polar orthorhombic (Pca2_1) HfO2, Ca on 3.12% of cation sites, compensating O vacancies on 1.56% of O sites, uncompensated O vacancies on 3.12% of O sites, fully relaxed (zero stress), one Hf31CaO61 SQS realization, single ferroelectric domain, Voigt axes 1 ∥ long lattice vector and 3 ∥ P counted from fluorite by GGA-PBEsol (remark: not checked against measurements) → piezoelectric constant d33 -2.7 pm/V, piezoelectric constant d31 -1.7 pm/V, piezoelectric constant d32 -1.9 pm/V, piezoelectric constant d15 -2.2 pm/V, piezoelectric constant d24 7.1 pm/V, piezoelectric constant d33,f of a clamped film (along c) -3.95 pm/V
aqueous protolytic equilibrium [Co(C5H7O2)(H2O)4]²⁺ ⇄ [Co(C5H7O2)(OH)(H2O)3]⁺ + H⁺, ligand, in any protonation state: acetylacetonate by ωB97M-V/SMD//B3LYP-D4 with 12 explicit outer waters plus a DLPNO-CCSD(T) correction found without them (remark: the same calculation in ωB97M-V/SMD missed its lab check; the method's mean absolute error on like measurements is 1.9 log units) → pKa at 25 °C 5.4
polar orthorhombic HfO2 (space group Pca21, orthorhombic), N_O-H_i, charge -1, spin 1/2, on the O site with 3 Hf at a mean 2.10 Å, about C1 symmetry, nucleus: Hf with 6 O at 2.03 to 2.25 Å and 1 N at 2.17 Å, 3.53 Å from the atom with the most spin by HSE (remark: this charge is never the stable one; the electron may be partly the host's own) → net spin on the atom (in its Voronoi cell) 0.004 electrons, net d spin on the atom (in its PAW sphere) 0.003 electrons
Ni3Sn4 (space group C2/m), Ni3Sn4-type structure, axes b < c < a, β = 105°, in shear on (100) along [010], other stresses relaxed by r²SCAN → strain energy (at 1.4% shear strain) 0.6 meV/atom, strain energy (at 3.5% shear strain) 3.7 meV/atom, strain energy (at 7% shear strain) 14.6 meV/atom, strain energy (at 10.5% shear strain) 32.4 meV/atom, strain energy (at 14% shear strain) 56.3 meV/atom, strain energy (at 17.5% shear strain) 85.3 meV/atom
amorphous oxide with a metal composition of In:Ga:Zn = 2:1:1, O atom (bonded to 3 In and 1 Zn; to 3 In and 1 Ga without the defect; 2.68 Å from the defect) at an O vacancy holding two H (charge 0; as two H on metals; the missing O was bonded to 1 In, 2 Ga and 1 Zn; nearest metals Ga at 1.7 Å, Zn at 1.8 Å, In at 2.2 Å, Ga at 3.1 Å and In at 3.7 Å) by r²SCAN (remark: such values missed their lab check; a learned potential made the glass) → quadrupole coupling C_Q of ¹⁷O 2.32 MHz, field-gradient asymmetry η 0.59
thermal ALD of Ru on Ru(10-11) from Ru(dmbd)(CO)3, then H2O, doses: 10 Pa for 2 s then 100 Pa for 10 s, with 5 s purges, dmbd: 2,3-dimethylbutadiene by a mean-field microkinetic model on r2SCAN+rVV10//rev-vdW-DF2 (worse than guessing on published processes) (remark: this model missed its lab check; the precursor already loosens a ligand as it lands; the model has no sink for the precursor's carbon, so any that stays limits growth; no growth of Ru, with solid C favoured; that may be false, as this functional puts deposition too far uphill) → net Ru growth per cycle (100 °C) 0.00 atoms/nm², net Ru growth per cycle (200 °C) 0.00 atoms/nm²
amorphous oxide with a metal composition of In:Ga:Zn = 2:3:1, O atom (bonded to 3 In and 1 Ga at 2.13 to 2.16 Å), quenched, defect-free, sample ID 6 by r²SCAN (remark: such values missed their lab check; a learned potential made the glass) → quadrupole coupling C_Q of ¹⁷O 2.27 MHz, field-gradient asymmetry η 0.81
HfO2:Gd (Pca2₁, 6.25% cation-site substitution, 1.56% of O sites vacant for charge balance), in-plane lattice fixed to the polar phase's (001) plane at -2% biaxial strain, most stable orientation of this phase, one Hf30Gd2O63 special quasirandom structure by HSE06 on r2SCAN+rVV10 geometries (remark: not checked against measurements) → energy relative to the polar Pca21 film -33.9 meV per formula unit